Computed values

B2 RuAl, lithium on the aluminum site (Li_Al), 1/16 substitution by DFT (r2SCAN) → lattice constant a 2.979 Å, mean distance from the doped site to its 8 nearest neighbours 2.581 Å, change in volume per atom -0.339 %
Be2SnSiP4 (space group I-4), (100) surface, 7.8 Å film by DFT (r2SCAN) → work function 5.06 eV
AgAl (space group P4/mmm) by hybrid DFT (HSE06) (remark: doubtful: it includes the strain energy of another functional's geometry) → formation energy 0.01 eV per atom
Li2YO6I (11-20) (space group R-3), 10.3 Å thick layer by hybrid DFT (HSE06) → mean distance to the nearest neighbour 1.880 Å, distance between the film's outermost nuclei 9.542 Å, shortest distance between two atoms 1.770 Å
La2YNi2B2N3 (space group I4/mmm), sulfur on the nitrogen site (S_N) (next to 1 B), 1/15 substitution by DFT (LDA) (remark: doubtful: it includes the strain energy of another functional's geometry) → substitution energy 1.57 eV
ordered Ta0.5Nb0.5C (space group P-6m2), silicon on the carbon site (Si_C) (next to 3 Nb and 2 Ta), 1/16 substitution by r²SCAN+SOC (remark: doubtful) → substitution energy 3.38 eV
Cr3C2 (space group Cmcm) by WC → density of states within about 0.4 eV of the Fermi level 0.772 states/eV per atom
Bi2S3 (space group R-3c) by vdW-DF3-opt2 → calculated smallest direct gap 1.472 eV; vs measured: Bi2S3 (Pnma): smallest direct gap = 1.7 eV (electrodeposited film)
Y2PtTe (space group R-3m), (11-20) surface, 4.1 Å film by r²SCAN+D3(BJ) → density of states within about 0.2 eV of the Fermi level 0.374 states/eV per atom
Sc10Ga3As3 (space group P-62m) by PET-OMAD-S (machine-learned potential) → elastic constant C44 56.21 GPa, Poisson's ratio (Hill average) 0.201
MnGeCl4 (space group C2/m), neutral Mn vacancy, 36-atom cell, from the pure elements by rVV10 → formation energy 1.90 eV
MgLa2Al (110) (space group P4/mmm), 10.7 Å thick layer by r²SCAN+D3(BJ)-ATM → calculated band gap 0.00 eV
NaAg2TlSe2 (space group P-3m1), (11-20) surface, 11.1 Å film by WC (remark: doubtful: it includes the strain energy of another functional's geometry) → surface energy 0.40 J/m²
Ti2Nb2C3 (001) (space group C2/m), 15.8 Å thick layer by DFT (PBEsol) → work function 3.44 eV
ordered Hf0.5Zr0.5AsS (space group C2), neutral hydrogen interstitial (H_i), supercell size: 30 atoms, reference: pure elements by r²SCAN+D3(BJ)-ATM (remark: doubtful: it includes the strain energy of another functional's geometry) → formation energy 0.65 eV
CuNiO2 (space group C2/m) by r²SCAN+rVV10 (remark: doubtful) → volume 9.4 Å³ per atom